Q: What does HSE06 on r2SCAN geometries give for a Ga atom (bonded to 4 O; 2.93 Å from the defect) at interstitial H (charge +1; as a hydroxyl; nearest metals Ga at 2.4 Å, Zn at 2.5 Å, Zn at 2.7 Å, Zn at 2.8 Å and Ga at 2.9 Å) in amorphous InGaZnO4 (remark: such values missed their lab check; a learned potential made the glass; includes a lasting rearrangement of the glass; the sign means little, as η is near 1)?
A: The C_Q(⁷¹Ga) is -11.6 MHz.